DFT results

compound; system; method; remark; 0 K thermochemical threshold energy [eV]
F⁻ + CH2CHCF2CF2⁺ ion-pair channel of gas-phase C2F5CH=CH2 under electron impact; parent molecule: 3,3,4,4,4-pentafluoro-1-butene; ωB97M-V//ωB97X-D3(BJ); not checked against measurements; 10.31